compound, space group, functional, result
hexagonal Y3Co4Al12, P63/mmc, r2SCAN meta-GGA, Y 4d contribution to N(E_F) in states per eV per Y atom 0.56; Co 3d contribution to N(E_F) in states per eV per Co atom 0.47; Al 3p contribution to N(E_F) in states per eV per Al atom 0.11
CoTh2Br2, C2/m, r2SCAN+rVV10, EFG V_zz (Co) -12.2 ×10²¹ V/m²; cobalt electric field gradient (EFG) asymmetry parameter 0.64; magnitude of e²qQ/h at the Co site 124 MHz; Co NQR frequency ν_NQR (highest line) 25.4 MHz; EFG V_zz (Th) -23.9 ×10²¹ V/m²; thorium electric field gradient (EFG) asymmetry parameter 0.73
orthorhombic CuZnPu2O8, Cmmm, HSE06 hybrid DFT, calculated minimum direct band gap 2.32 eV
orthorhombic sodium selenate (Na2SeO4), Fddd, r2SCAN meta-GGA, single-crystal elastic constant C11 78.8 GPa; single-crystal elastic constant C12 25.0 GPa; single-crystal elastic constant C13 29.8 GPa; single-crystal elastic constant C22 69.3 GPa; single-crystal elastic constant C23 13.6 GPa; single-crystal elastic constant C33 114 GPa
CaCoF5, C2/m, r2SCAN+U, single-crystal elastic constant C11 46.5 GPa; single-crystal elastic constant C12 13.2 GPa; single-crystal elastic constant C13 41.8 GPa; single-crystal elastic constant C22 198 GPa; single-crystal elastic constant C23 32.2 GPa; single-crystal elastic constant C33 76.0 GPa
orthorhombic La3Pd2Zn2Si4, Immm, r2SCAN meta-GGA, avg. Bader charge (La) 1.57 e; avg. Bader charge (Pd) -1.11 e; avg. Bader charge (Zn) -0.01 e; avg. Bader charge (Si) -0.62 e
orthorhombic CsCdPuTe3, Cmcm, r2SCAN+rVV10, mean atomic volume 37.9 A^3/atom
RbKV2Br8, R-3, r2SCAN+U+rVV10, mean atomic volume 34.7 A^3/atom
Cs3TmSc2Te6, C2/m, r2SCAN+rVV10, effective electron mass in the a direction 0.50 m_0; effective mass of electrons along the crystallographic b axis 0.50 m_0; effective mass of electrons along the ab-plane normal 0.76 m_0
tetragonal Zr2AuZn, P4/mmm, r2SCAN meta-GGA, interband imaginary permittivity ε″ at 0.5 eV 45; interband imaginary permittivity ε″ at 0.75 eV 32; interband imaginary permittivity ε″ at 1 eV 33; interband imaginary permittivity ε″ at 1.25 eV 31; interband imaginary permittivity ε″ at 1.5 eV 21; interband imaginary permittivity ε″ at 2 eV 13
rhombohedral YZnAsS, R-3m, r2SCAN meta-GGA, electron effective mass in the ab plane 0.11 m_0; electron effective mass along [001] 13 m_0
hexagonal LaZrNi4Ga2, P-6m2, r2SCAN meta-GGA, incompressibility 116 GPa